Simulation summary

With r2SCAN+rVV10, we obtain for a C atom (bonded to H and 2 C; one of 3 alike) of intact adsorbed pyridine on fluorinated wurtzite ZnO(10-10) with 11.9 F per nm² (coverage 0.75 per nm²) (remark: the surface is metastable, as it has a lower form; a bond of the surface opens) a bond length C-H of 1.08 Å, a shortest bond length C-C of 1.38 Å, a longest bond length C-C of 1.39 Å and a height above the adsorbate-free surface's top heavy atom of 2.4 Å.
With rev-vdW-DF2, we obtain for solid Ni(S2CNEt2)2 (molecular crystal, space group P21/c, 2 formula units per primitive cell) (remark: this method missed its lab check on differences between like compounds) a change in zero-point energy on sublimation of -2.4 kJ/mol.
Calculations on an In atom (bonded to 6 O; to 5 O without the defect; 3.91 Å from the defect) at an O vacancy holding one H (charge +1; as H on metal; the missing O was bonded to 2 In and 2 Zn; nearest metals In at 1.9 Å, Zn at 2.0 Å, Zn at 2.4 Å, In at 2.6 Å and Ga at 3.5 Å) in non-crystalline In–Ga–Zn oxide with [In]:[Ga]:[Zn] = 5:1:3 with HSE06 on r2SCAN geometries (remark: such values missed their lab check, which had only other elements; a learned potential made the glass) yield a quadrupole coupling C_Q of ¹¹⁵In of 415 MHz.
With RPBE//r2SCAN+rVV10, we obtain for the reaction O-H* + InBr3 → O-InBr2* + HBr (first ligand exchange) on hydroxylated bixbyite In2O3(111) surface with a bridging OH density of 3.4 nm⁻² (1.78 nm² cell) (remark: r2SCAN+rVV10 missed its lab check on barriers; the saddle may be that of another motion) an activation barrier (from the adsorbed state) of 1.37 eV, a transition-state energy (relative to the separated reactants) of 0.61 eV, a reverse barrier (from an intermediate) of 0.25 eV and an overall barrier (largest rise from any state to a later one, desorption included) of 1.37 eV.
Calculations on the reaction MoCp2Cl2* → MoCp2Cl* + Cl* on Mo(110) with harmonic transition-state theory on RPBE//rev-vdW-DF2 (remark: it probably has a faster way to split; further bonds break past the saddle) yield a log10 of the forward rate constant in s⁻¹ (200 °C) of 9.5, a log10 of the forward rate constant in s⁻¹ (300 °C) of 10.1, a log10 of the forward rate constant in s⁻¹ (400 °C) of 10.5 and a log10 of the reaction probability per collision from the gas (300 °C) of 0.0.
Calculations on a Pca2_1 Hf0.5Zr0.5O2(111) ferroelectric capacitor with Pt(111) electrodes under short-circuit boundary conditions (6 cation planes thick, ordered alloy, fcc Pt strained to fit the film, abrupt single-domain model, polarization counted from cubic fluorite, with 1/2 O removed and 1/2 N added for each outermost cation at its top interface, polarized away from the top interface, planes counted from the interface that the polarization points away from) with r2SCAN+rVV10 (remark: not checked against measurements) yield a mean cation Bader charge in cation plane 1 of 2.58 e, a mean cation Bader charge in cation plane 2 of 2.67 e, a mean cation Bader charge in cation plane 3 of 2.67 e, a mean cation Bader charge in cation plane 4 of 2.67 e, a mean cation Bader charge in cation plane 5 of 2.67 e and a mean cation Bader charge in cation plane 6 of 2.57 e.
Calculations on an ordered monolayer of the amine C10H6F17N (R-NH2 → RNH2*, R = 1H,1H,2H,2H-perfluorodecyl) on hexagonal La2O3, clean (0001) surface with BEEF-vdW on rev-vdW-DF2 geometries (remark: this kind of calculation missed its lab check) yield a packing density with the lowest energy per molecule (out of 2.49, 2.99 and 3.74) of 2.99 molecules/nm².
With r2SCAN+rVV10 + harmonic transition-state theory on rescaled rev-vdW-DF2 geometries and vibrations, we obtain for hydrogen outdiffusion at the ruthenium (10-11) surface (1.5 H atoms/nm², from its most stable site up to 2.15 Å deep to that on the surface, no tunneling) (remark: the same calculation in rev-vdW-DF2 missed its lab check) a log10 of the rate constant in s⁻¹ (200 °C) of 7.0, a log10 of the rate constant in s⁻¹ (300 °C) of 8.1 and a log10 of the rate constant in s⁻¹ (400 °C) of 8.8.
Calculations on Si–N bond scission by aqueous HF/HCl in the SiN_x model cluster Si(NHSiH3)2(NH2)-NH2 (3 further explicit waters, etchant at 1 mol/L, its parts already together, an alternative to the lowest path found, associative path) with ωB97M-V/SMD//B3LYP-D4 (remark: this method missed its lab check; ωB97M-V's Si-N barriers are far below those from measured etch rates) yield a Gibbs energy barrier at 25 °C (largest rise from the reactants or any minimum reached first) of 43.4 kJ/mol.
Calculations on an ordered monolayer of the phosphonic acid C12H27O3P (R-PO(OH)2 → RPO3H* + ½ H2, R = dodecyl) on pristine (111) facet of Ni (3.85 molecules per nm², 1 per cell) with rev-vdW-DF2 (remark: not checked against measurements) yield a reaction energy per molecule (from the uncoated surface and the gas, negative if favourable) of -2.31 eV, a reaction energy per area (from the uncoated surface and the gas, negative if favourable) of -8.9 eV/nm² and a work function of the uncoated surface of 5.37 eV.
Calculations on the aqueous-phase oxidation of Si(SiH3)F2-SiH3 (a model cluster for silicon) by HO2⁻ at the Si-Si bond (6 further explicit waters, etchant at 1 mol/L, multistep oxidation) with LC-ωPBE-D3(BJ)/SMD//B3LYP-D4 (remark: this method missed its lab check; another of the molecules may react from a side branch more easily) yield a Gibbs energy barrier at 25 °C (largest rise from the reactants or any minimum reached first) of 48.0 kJ/mol and a log10 of the Eyring rate per bond in s⁻¹ (25 °C, 1 mol/L of etchant) of 4.4.
With rev-vdW-DF2, we obtain for the band of the O-H stretch of weakly hydrogen-bonded OH bonded to two Hf (the lower in wavenumber of 2 such; one mode per cell) at the reacting site before the step O-HfCl3* + H2O → O-HfCl2(OH)* + HCl (earlier: HfCl4 binds at O-H and loses Cl as HCl) on OH-terminated amorphous HfO2 (6.7 OH nm⁻²) (1.2 nm² cell) (remark: such values missed their lab check in r2SCAN+rVV10; one small patch, and a learned potential made the glass) a harmonic wavenumber of 3527 cm-1.
Calculations on brittle cleavage parallel to the (10-10) crystallographic plane of MoP (space group P-6m2, No. 187) (WC-type structure, cut between atomic planes 1.87 Å apart, with P outermost on one side and Mo on the other, reconstructed in a cell of 6.36 × 6.47 Å) with PBEsol on rescaled r2SCAN geometries (remark: not checked against measurements; may be of another magnetic state) yield a relaxed work of separation (both faces together, for the lowest structure found in r2SCAN) of 4.31 J/m².
Calculations on the band of the symmetric Si-O stretch of O bonded to two Si (mixed with the motion of the slab's own bonds; one mode per cell) at the reacting site after the step O-H* + SiPh(OMe)3 → O-SiPh(OMe)2* + MeOH on hydroxylated α-cristobalite SiO2(101) (single silanols, 4.9 OH/nm²) (1.6 nm² cell) with rev-vdW-DF2 (remark: such values missed their lab check in r2SCAN+rVV10; the product may have lower forms; less sure, as it couples to atoms that were held) yield a harmonic wavenumber of 728 cm-1.
With LAK on r2SCAN geometries, we obtain for an O atom (bonded to 3 Ga and 1 Zn; 2.39 Å from the defect) at an O vacancy (charge 0; the missing O was bonded to 3 Ga; nearest metals Ga at 1.5 Å, Ga at 1.6 Å, Ga at 2.8 Å, Ga at 3.1 Å and Ga at 3.7 Å) in amorphous Ga-Zn oxide (Ga:Zn = 5:1) (remark: such values missed their lab check; a learned potential made the glass) a quadrupole coupling C_Q of ¹⁷O of 4.59 MHz.
With RPBE//r2SCAN+rVV10, we obtain for the etch step F2(g) → 2 F (together on the site's own Ge), with the surface's Ge-Ge and Ge-Ge parted, and Ge-Ge formed (the first reaction of F2 near the Ge-H end group's bond of (*Ge)(*GeH)2GeH) on Ge(110), with one H on each top Ge atom (1.36 nm² cell) (remark: not checked against measurements) a reaction energy (from the separated reactants to the product) of -4.89 eV.
Calculations on the band of the symmetric N-H stretch of weakly hydrogen-bonded NH2 bonded to Si (one mode per cell) at the reacting site after the step N-H* + HfCl4 → N-HfCl3* + HCl on β-Si3N4(10-10) (NH2: 4.5 nm⁻², NH: 4.5 nm⁻²) (1.3 nm² cell) with r2SCAN+rVV10 (remark: not checked against measurements; the product may have lower forms) yield an infrared intensity (per cell, field normal to the surface) of 2.5 km/mol.
With r2SCAN+rVV10, we obtain for the reaction Si-Si + CH3OH → Si-OCH3 + H-Si of one molecule with one Si-Si bond in H12Si108 model of a-Si:H with 10% H (at one 2.29 Å bond picked as typical, with the attacked Si bonded to 2 H and 2 Si, and the leaving Si to 4 Si at angles of 101°, 103° and 132° to the bond) (remark: a learned potential made the glass; the highest of 2 saddles; the attacked bond doesn't fully break; a higher saddle may lie on the way) a calculated gap of the cell at Γ (at the transition state) of 0.93 eV.
With DD-PBE0 on HSE06 geometries, we obtain for a defect pair of Ge substituting for Al and Ge substituting for Al in α-Al2O3 (space group R-3c, No. 167) (charge -1, spin 1/2, about C1 symmetry, nucleus: O with 3 Al at 1.81 to 1.97 Å and 1 Ge at 1.97 Å, 1.97 Å from the atom with the most spin) (remark: this charge is never the stable one) an isotropic ¹⁷O hyperfine coupling a of -115 MHz, an axial ¹⁷O hyperfine coupling b (A∥ = a + 2b) of -18.5 MHz, a quadrupole coupling eQVzz/h of ¹⁷O of 2.41 MHz and a net spin on the atom (in its Voronoi cell) of 0.110 electrons.
With rev-vdW-DF2, we obtain for the Al(CH3)3–F bond-breaking step Al(CH3)3F* → Al(CH3)3* + F* on Al-terminated D023-ZrAl3(110) (remark: this method puts whole depositions too far uphill) a reaction energy (each species adsorbed separately) of -0.26 eV.
Calculations on lutetium-doped wurtzite GaN (33.3% of cation sites) ((0001) film at -2% biaxial strain, one quasi-random Ga32Lu16N48 cell, uniform polarization reversal through the layered hexagonal structure) with DFT-LDA (remark: not checked against measurements) yield a switching barrier of 447.4 meV per formula unit, an energy of the reversed state relative to the start, with the dopants left in place of 2.0 meV per formula unit and a spontaneous polarization (half the charge switched along c) of 124.1 μC/cm².
Calculations on the reaction RhO(acac)* → RhO* + acac* on Rh(100) (acac: acetylacetonate) with r2SCAN+rVV10//rev-vdW-DF2 (remark: the same calculation in rev-vdW-DF2 missed its lab check) yield an activation barrier from the adsorbed reactant of 0.69 eV.
With ωB97M-V/SMD//B3LYP-D4 with no outer waters, we obtain for the Ag(C10H12N2O8)(H2O)³⁻ ion in water solution (roughly trigonal bipyramidal, singlet, ligand bound by 2 amine N and 2 carboxyl O; ligand, in any protonation state: ethylenediaminetetraacetate) a HOMO energy of -7.961 eV, a LUMO energy (may be a diffuse state) of 0.935 eV, a continuum solvation energy of -1424.9 kJ/mol and a dipole moment (about the center of mass) of 10.56 D.
With r2SCAN meta-GGA, we obtain for polar orthorhombic (Pca21) ZrO2 with Y on 9.38% of the cation sites and V on 9.38% of the cation sites (stress-free, one quasi-random Zr26Y3V3O64 cell, lowest unconstrained path found for polarization reversal in 32 formula units) (remark: not checked against measurements; the polar phase is strongly distorted; the path passes a structure below both polar states) a switching barrier of 12.2 meV per formula unit.
With ωB97X-D3(BJ), we obtain for the reactant complex of the gas-phase oxidative addition Ir(MeCp) + H2S → IrH(MeCp)(SH) (triplet) an entropy at 298 K and 1 bar relative to the separated reactants of -148.0 J/(mol K), a total Hirshfeld charge on the first reactant's atoms of -0.17 e and a net spin population on the first reactant's atoms of 1.88.
Calculations on an O atom (bonded to 1 In, 1 Ga and 1 Zn; 3.98 Å from the defect) at two interstitial H from a split H2 (charge 0; as one H on metal and a hydroxyl; the metals nearest to either H are Zn at 1.7 Å, Zn at 1.8 Å, Zn at 2.2 Å, In at 2.6 Å and In at 2.8 Å) in amorphous In-Ga-Zn oxide (In:Ga:Zn = 2:1:3) with HSE06 on r2SCAN geometries (remark: such values missed their lab check; a learned potential made the glass; the sign means little, as η is near 1) yield a quadrupole coupling C_Q of ¹⁷O of -4.45 MHz.
With r2SCAN on HSE06 geometries, we obtain for Sc substituting for Y in cubic O3Y2 (charge +1, spin 1/2, on the Y site with 6 O at a mean 2.28 Å, about C1 symmetry, nucleus: Y with 6 O at 2.16 to 2.64 Å, 2.64 Å from the atom with the most spin) (remark: the isotropic part lacks core polarization) an isotropic ⁸⁹Y hyperfine coupling a of 8.15 MHz and an axial ⁸⁹Y hyperfine coupling b (A∥ = a + 2b) of -1.41 MHz.
Calculations on an unsupported (111) nanosheet comprising 6 cationic layers of m-ZrO2 (P21/c) (bare, doped with 2 N for O and 1 O vacancy per 49 Å² cell, dopants in the second cation layer) with LDA on r2SCAN+rVV10 geometries (remark: not checked against measurements; includes a lasting rearrangement of the host; includes a move of the O vacancy to the surface) yield a solution energy (taking up NH3 and giving off H2O) of 2.804 eV per N and a change on doping in the vacuum-level step (face near the dopants minus far face) of -0.62 eV.
With r2SCAN+rVV10//rev-vdW-DF2, we obtain for the reaction Al(C2H5)3* → Al(C2H5)2* + C2H5* on Al-terminated γ-TiAl(110) precovered with 7.3 Br per nm² (1.37 nm² cell) (remark: the same calculation in rev-vdW-DF2 missed its lab check on clean surfaces' barriers; the layer has a lower arrangement that the search missed; the saddle has no imaginary mode on a rigid slab; the surface itself rearranges; may include a further rebuilding of the surface; the saddle is mainly another motion than the bond's breaking; the slab's lower magnetic state isn't used; the clean surface's value is doubtful; it binds differently on the clean surface) an energy of the transition state less that on the clean surface, both relative to the gas of 0.44 eV.
Calculations on the aqueous cleavage of the Si-O bond of Si(OH)F2-OSiH3 (a cluster model of SiO2) by H3PO4 (1 further explicit water, etchant at 1 mol/L, associative path) with r2SCAN-D4/SMD//B3LYP-D4 (remark: this method missed its lab check; the change with temperature is unreliable) yield a log10 of the Eyring rate per bond in s⁻¹ (80 °C, 1 mol/L of etchant) of 3.6 and a log10 of the Eyring rate per bond in s⁻¹ (160 °C, 1 mol/L of etchant) of 3.6.
With optB88-vdW//rev-vdW-DF2, we obtain for AlCl adsorbed on the Al-terminated Ni2Al3(10-11) surface (remark: the same calculation in rev-vdW-DF2 missed its lab check on binding energies) a harmonic free energy of adsorption at 10 Pa (200 °C) of -1.02 eV, a harmonic free energy of adsorption at 10 Pa (300 °C) of -0.78 eV and a harmonic free energy of adsorption at 10 Pa (400 °C) of -0.55 eV.
Calculations on 5-layer MoS2 in AbA BcB CaC BcB CaC stacking (sites lettered from the bottom, anions in capitals) with optB86b-vdW (remark: not checked against measurements; this method probably binds layers somewhat too strongly) yield an interlayer binding energy (per interface) of 25.23 meV/Å².